Calculated properties

crystal	case	functional	result
Y:ZrO2 in the antipolar Pbca phase, 12.5 cation% Y, with compensating V_O on 3.12% of O sites	clamped to the polar phase's (111) plane at -2% biaxial strain, in its own lowest orientation, one quasi-random Zr28Y4O62 cell	r2SCAN+rVV10	effective coordination number of yttrium 6.8; average bond length of Y 2.282 Å; effective coordination number of zirconium 6.6; average bond length of Zr 2.132 Å; effective coordination number of oxygen 3.4; average bond length of O 2.145 Å
Hf0.5Zr0.5O2:(Y,Ta) in the polar Pca2₁ phase, on 6.25% and 6.25% of cation sites respectively	clamped to the polar phase's (001) plane at 0% biaxial strain, in its own lowest orientation, one quasi-random Hf14Zr14Y2Ta2O64 cell	r2SCAN+rVV10	effective coordination number of yttrium 6.8; average bond length of Y 2.259 Å; effective coordination number of hafnium 6.7; average bond length of Hf 2.132 Å; effective coordination number of zirconium 6.7; average bond length of Zr 2.146 Å